DFT results

[r2SCAN] TaVW2 (#71): bulk modulus B_0 = 256 GPa
[r2SCAN+rVV10] O6ReV (#1): bulk modulus B_0 = 51 GPa
[PBE] CoLaSn (#62), non-spin-polarized: bulk modulus B_0 = 75 GPa
[r2SCAN+rVV10] CdCs2F6Pd (#225): bulk modulus B_0 = 73 GPa